Calculated properties

Compound  Space group  Case  Functional  Remark  Pressure coefficient of the transition level's height above the valence band (0/-1) [meV/GPa]  Pressure coefficient of the transition level's depth below the conduction band (0/-1) [meV/GPa]
rhombohedral LaAlO3  R-3c  Ca on La's site, in its lowest form at each charge  DD-r2SCAN  rough, as the host's stress is far from linear; not checked against measurements  -2  -6